First-principles data

Task: estimate the SevenNet-l3i5+D3(BJ) (machine-learned potential) result for scandium(III) oxide [R3m, rhombohedral].
Answer: E_form -3.49 eV per atom
As measured, Sc2O3 (Ia-3) has a formation enthalpy of -1870 kJ/mol.

Q: What does DFT (PBEsol) give for ordered Ge0.25Si0.75O2 [Cmmm, orthorhombic]?
A: The unit-cell parameter a is 5.988 angstrom, the b-axis lattice constant is 6.035 angstrom and the c-axis length is 5.466 angstrom.

Q: What does PBE+D3(BJ) give for a 2D slab of SnTiSe4 [P2/m, monoclinic] (1-layer-thick film)?
A: The energy of cleavage is 0.42 J/m².

Q: What does BLYP give for the orthorhombic nickel monogermanide(001) surface (d_slab = 11.5 Å)?
A: The WF is 3.94 eV.

Task: estimate the DFT (PBE) result for a neutral As vacancy in skutterudite CoAs3 [Im-3] (32-atom cell) (remark: doubtful: the moment doesn't fit the electron count, so bands are partly filled on this k-mesh).
Answer: theoretical E_gap (HOMO-LUMO) 0.000 eV

Task: estimate the SCAN result for InGaAl2P4 [Pm].
Answer: theoretical largest gap near E_F 1.604 eV and theoretical E_gap (HOMO-LUMO) 1.604 eV

Q: What does DFT-LDA give for a V_{In}⁰ center in ordered In0.5Ga0.5S0.5Se0.5 [R3m, rhombohedral] (vs. pure elements, 28 atoms/cell) (remark: doubtful: it includes the strain energy of another functional's geometry)?
A: The E_form is 2.64 eV.

Q: What does DFT (PBEsol) give for the dibarium silicide(111) surface [Fm-3m, cubic] (d_slab = 9.3 Å) (remark: doubtful: it includes the strain energy of another functional's geometry)?
A: The γ_surf is 0.38 J/m².

Q: What does MACE-MPA-0 (machine-learned potential) give for a V_{Ti}⁰ center in orthorhombic perovskite barium titanium oxide (+2.4% biaxial (001) strain, 30-atom supercell, elemental reference states)?
A: The E_form is 13.47 eV.

Task: estimate the PET-OMat-S (machine-learned potential) result for an In_{Re} center in ReMoS2Te2 [Imm2, orthorhombic] (1 out of 4).
Answer: energy of substitution 2.04 eV

Q: What does r2SCAN meta-GGA give for the (0001) surface of D019 Ti3In [P63/mmc] (4.7 Å film) (remark: doubtful: it includes the strain energy of another functional's geometry)?
A: The γ_surf is 1.78 J/m².

Task: estimate the r2SCAN meta-GGA result for S substituting for Bi in Ca3TiCBi2 [P-6m2] (1 in 8) (remark: doubtful).
Answer: energy of substitution -2.22 eV

Q: What does DFT (PBEsol) give for ordered Al0.5In0.5As0.25Sb0.75 [Cmm2, orthorhombic]?
A: The Al4AsSb3–In4AsSb3 mixing energy (P-43m endmembers as reference) is 7.907 meV atom⁻¹.

Q: What does Stillinger-Weber (force field) give for Cd4SeS3 [P-43m]?
A: The atomic volume is 25.5 Å³ per atom.

Q: What does DFT (PBEsol) give for the Ti2ZrN3(001) surface [Immm, orthorhombic] (d_slab = 18.6 Å)?
A: The electronic DOS in a window of about ±0.2 eV centered on the Fermi energy is 0.426 states/eV per atom.

Q: What does DFT-LDA give for the ordered Cs0.5Na0.5Au(110) surface [P4/mmm, tetragonal] (d_slab = 11.1 Å) (remark: doubtful: it includes the strain energy of another functional's geometry)?
A: The γ_surf is 0.32 J/m².